Computed values

1. Cu₂WTe₄ (space group I4̄3m): r2SCAN ρ 5.12 g cm⁻³, decomposition energy (negative if stable) 49 meV atom⁻¹, cohesive energy of the solid 3.60 eV/atom